Computed values

Compound; Space group; System; Theory; Remark; Result
m-ZrO2; -; arsenic dopant on a zirconium site, spin-1/2 center with charge -2 and roughly C1 symmetry; DFT-HSE06; this charge is never the stable one; "combined contribution of all arsenic atoms to the net spin magnetisation 0.61 electrons; combined contribution of all oxygen atoms to the net spin magnetisation 0.32 electrons; combined contribution of all zirconium atoms to the net spin magnetisation 0.07 electrons"
ZB GaAs; -; arsenic self-interstitial, 0 charge state, S = 1/2, symmetry close to Cs; PBEsol on HSE06 geometries; -; "combined contribution of all arsenic atoms to the net spin magnetisation 0.79 electrons; combined contribution of all gallium atoms to the net spin magnetisation 0.21 electrons"
α-quartz SiO2; P3221; As on Si's site next to F on O's site, charge +1, spin 1/2, about C1 symmetry; r2SCAN on HSE06 geometries; this charge is never the stable one; "combined contribution of all arsenic atoms to the net spin magnetisation 0.39 electrons; combined contribution of all fluorine atoms to the net spin magnetisation 0.00 electrons; combined contribution of all oxygen atoms to the net spin magnetisation 0.61 electrons; combined contribution of all silicon atoms to the net spin magnetisation 0.01 electrons"
diamond (C); -; arsenic-vacancy complex, spin-1/2 defect with charge 0, near-C_2h configuration; r2SCAN on HSE06 geometries; -; "combined contribution of all arsenic atoms to the net spin magnetisation -0.01 electrons; combined contribution of all carbon atoms to the net spin magnetisation 1.01 electrons"
4H-SiC; -; hydrogen interstitial paired with an arsenic dopant on a silicon site, polytype: 4H, site: Si (k), charge: +1, electron spin: 1/2, symmetry: ~Cs; r2SCAN on HSE06 geometries; this charge is never the stable one; "combined contribution of all arsenic atoms to the net spin magnetisation 0.37 electrons; combined contribution of all carbon atoms to the net spin magnetisation 0.36 electrons; combined contribution of all hydrogen atoms to the net spin magnetisation 0.12 electrons; combined contribution of all silicon atoms to the net spin magnetisation 0.16 electrons"
diamond cubic Si; -; platinum on a lattice site paired with arsenic on a lattice site, -1 charge state, spin-1, near-C_3v symmetry; DD-PBE0 on HSE06 geometries; "the ground state is unsure; sensitive to the k-mesh"; "combined contribution of all arsenic atoms to the net spin magnetisation 0.03 electrons; combined contribution of all platinum atoms to the net spin magnetisation 0.43 electrons; combined contribution of all silicon atoms to the net spin magnetisation 1.54 electrons"
monoclinic HfO2; P21/c; As on O's site, charge 0, spin 1/2, on the O site with 3 Hf at a mean 2.08 Å, about C1 symmetry; r2SCAN on HSE06 geometries; this charge is never the stable one; "combined contribution of all arsenic atoms to the net spin magnetisation 0.56 electrons; combined contribution of all hafnium atoms to the net spin magnetisation 0.11 electrons; combined contribution of all oxygen atoms to the net spin magnetisation 0.33 electrons"
beta-Ga2O3; -; arsenic dopant on an oxygen site, defect charge +2, S = 1/2, O position (3 × Ga, d_avg = 1.91 Å), ~C1 point symmetry; DFT-HSE06; this charge is never the stable one; "combined contribution of all arsenic atoms to the net spin magnetisation 0.56 electrons; combined contribution of all gallium atoms to the net spin magnetisation 0.11 electrons; combined contribution of all oxygen atoms to the net spin magnetisation 0.33 electrons"
wurtzite GaN; P63mc; arsenic dopant on a nitrogen site, spin-1/2 center with charge +1 and roughly C1 symmetry; DFT-HSE06; -; "combined contribution of all arsenic atoms to the net spin magnetisation 0.40 electrons; combined contribution of all gallium atoms to the net spin magnetisation 0.11 electrons; combined contribution of all nitrogen atoms to the net spin magnetisation 0.49 electrons"